Computed values

We ran r2SCAN on RhSiAsP (No. 4) and found that its formation energy is -0.5 eV/atom.
When B4As3P (No. 121) is calculated with HSE06, the formation energy is -0.2 eV/atom.
When LiBaYTe3 (Cmcm) is calculated with r2SCAN, the formation energy is -1.7 eV/atom.
We ran r2SCAN on Ti3SiC (No. 63) and found that its formation energy is -0.9 eV/atom.